We ran r2SCAN on Pd12SnBi3(114) in P4/mmm and found that its adsorption energy E_ads of C at the r2SCAN level is 3.496 eV, its CH3 adsorption energy (r2SCAN) is 1.01 eV and its atomic carbon adsorption energy minus CH3 adsorption energy from the r²SCAN meta-GGA is 2.48 eV.
We ran r2SCAN on Fe4AlGe(0001) in P3m1 (slab: large) and found that its adsorption energy E_ads of C at the r2SCAN level is 1.69 eV, its adsorption energy E_ads of O at the r2SCAN level is 0.24 eV and its E_ads(C) − E_ads(O) (r2SCAN) is 1.452 eV.
When Pd3Se2(10-11) in R32 is calculated with r2SCAN, the adsorption energy E_ads of C at the r2SCAN level is 3.508 eV, the CH3 adsorption energy (r2SCAN) is 1.00 eV and the atomic carbon adsorption energy minus CH3 adsorption energy from the r²SCAN meta-GGA is 2.51 eV.
We ran r2SCAN on Nb3W2Mo4 in P-3m1 (remark: +1.02 eV and +0.77 eV on other faces) and found that its adsorption energy E_ads of C at the r2SCAN level is 1.40 eV.
We ran r2SCAN on MgRh2Ge(110) in Fm-3m and found that its adsorption energy E_ads of C at the r2SCAN level is 2.255 eV, its CH3 adsorption energy (r2SCAN) is 0.61 eV and its atomic carbon adsorption energy minus CH3 adsorption energy from the r²SCAN meta-GGA is 1.65 eV.
We ran r2SCAN on Pd12AgBi3(114) in P4/mmm and found that its adsorption energy E_ads of C at the r2SCAN level is 2.035 eV, its CH3 adsorption energy (r2SCAN) is 0.77 eV and its atomic carbon adsorption energy minus CH3 adsorption energy from the r²SCAN meta-GGA is 1.26 eV.
We ran r2SCAN on TbPd5Al2(114) in I4/mmm (slab: large) and found that its adsorption energy E_ads of C at the r2SCAN level is 2.947 eV, its CH3 adsorption energy (r2SCAN) is 0.47 eV and its atomic carbon adsorption energy minus CH3 adsorption energy from the r²SCAN meta-GGA is 2.48 eV.
We ran r2SCAN on Heusler LiRhGa2(110) (slab: large) and found that its adsorption energy E_ads of C at the r2SCAN level is 3.296 eV.
When NiSnP(001) in Pbca (slab: large) is calculated with r2SCAN, the adsorption energy E_ads of C at the r2SCAN level is 3.54 eV, the adsorption energy E_ads of O at the r2SCAN level is 0.33 eV and the E_ads(C) − E_ads(O) (r2SCAN) is 3.203 eV.
We ran r2SCAN on the (110) surface of Co2MnGe in Fm-3m and found that its adsorption energy E_ads of C at the r2SCAN level is 1.687 eV, its CH3 adsorption energy (r2SCAN) is 0.21 eV and its atomic carbon adsorption energy minus CH3 adsorption energy from the r²SCAN meta-GGA is 1.48 eV.
We ran r2SCAN on Pt8Cu(301) in I4/mmm and found that its adsorption energy E_ads of C at the r2SCAN level is 1.809 eV, its CH3 adsorption energy (r2SCAN) is 0.27 eV and its atomic carbon adsorption energy minus CH3 adsorption energy from the r²SCAN meta-GGA is 1.54 eV.
When Ti2Sn3(010) in Cmce (slab: large) is calculated with r2SCAN, the adsorption energy E_ads of C at the r2SCAN level is 2.39 eV.
When Th3Ni3As4 in I-43d is calculated with r2SCAN (remark: +2.32 eV on another face), the adsorption energy E_ads of C at the r2SCAN level is 2.58 eV.
We ran r2SCAN on Cu3Au-type Pt3Sn(111) and found that its adsorption energy E_ads of C at the r2SCAN level is 2.512 eV, its CH3 adsorption energy (r2SCAN) is 0.40 eV and its atomic carbon adsorption energy minus CH3 adsorption energy from the r²SCAN meta-GGA is 2.12 eV.